Task: estimate the r²SCAN result for a HfNbInC(0001) slab in P-3m1, trigonal.
Answer: surface energy γ 1.96 J/m^2

Task: estimate the r²SCAN result for the (130) surface of CaPb3Se4 in Cmmm.
Answer: surface energy γ 0.37 J/m^2